Simulation summary

Q: What does GGA-PBE give for Co2 Fe4 Mn1 Ni3 in P4mm, no. 99?
A: The volume is 11.1 Å³/atom.

Q: What does DFT-LDA give for Cd1 Pb1 S1 Se1 in Pmm2, no. 25 (remark: doubtful: it includes the strain energy of another functional's geometry)?
A: The formation energy is -0.38 eV/atom.

Q: What does GGA-PBE give for D022 hafnium trialuminide?
A: The density of states within about 0.2 eV of the Fermi level is 0.319 states/eV per atom, the mean Fermi velocity is 6.497 10⁵ m/s, the Drude plasma energy (mean over directions) is 4.813 eV, the Drude plasma energy (in the basal plane) is 4.916 eV, the Drude plasma energy (along c) is 4.601 eV and the resistivity times mean free path, ρλ (mean over directions) is 15.38 10⁻¹⁶ Ω m².

Q: What does PW91 give for B1 In3 N4 in P3m1, no. 156 (remark: doubtful: it includes the strain energy of another functional's geometry)?
A: The formation energy is 0.24 eV/atom.

Q: What does GGA-PBEsol give for a nanosheet of moly disulfide (lattice parameters set to MoSe2 values)?
A: The electron affinity is 4.82 eV.

Q: What does GGA-PBEsol give for C1 N2 Nb1 W2 in P-6m2, no. 187 (biaxial ε_∥ = -1.6%, (0001) plane)?
A: The lattice constant a is 2.852 Å, the lattice constant c is 8.581 Å, the density is 13.76 g/cm³, the mean distance to the nearest neighbour is 2.172 Å, the shortest distance from W to its first shell of neighbours is 2.162 Å and the longest distance from W to its first shell of neighbours is 2.168 Å.

Task: estimate the SevenNet-0 (machine-learned potential) result for KCuNbN2 in P-4m2.
Answer: volume 17.3 Å³/atom

Q: What does GGA-PBEsol give for Ba2 O9 Pb1 Zr3 in P4/mmm, no. 123 (at p = 2.5 GPa)?
A: The lattice constant a is 4.148 Å, the lattice constant c is 12.44 Å, the density is 6.980 g/cm³, the mean distance to the nearest neighbour is 2.241 Å, the shortest distance from Zr to its first shell of neighbours is 2.050 Å and the longest distance from Zr to its first shell of neighbours is 2.086 Å.

Task: estimate the GGA-PBEsol result for Al3 Ga1 N6 Sc2 in P-1, no. 2.
Answer: mean electron effective mass 0.32 m_e

Task: estimate the r²SCAN+rVV10 result for RuRhCo2 in Cmmm (+0.8% biaxial strain in the (001) plane).
Answer: density of states within about 0.2 eV of the Fermi level 1.004 states/eV per atom, mean Fermi velocity 3.369 10⁵ m/s, spin polarisation near the Fermi level -19.76 % and largest spin moment on one atom 2.089 μB

Q: What does GGA-PBE give for Co3 Ge2 Si1 Ti3 in P-62m, no. 189 (biaxial ε_∥ = +0.5%, (0001) plane)?
A: The spin polarisation near the Fermi level is 11.18 %, the largest spin moment on one atom is 0.261 μB, the energy relative to the unstrained cell is 0.220 meV/atom and the mean in-plane stress, positive in tension is 0.943 GPa.

Task: estimate the r²SCANh result for ordered Sn0.5Ge0.5O2 in Pmn2_1, no. 31.
Answer: calculated smallest direct gap 2.584 eV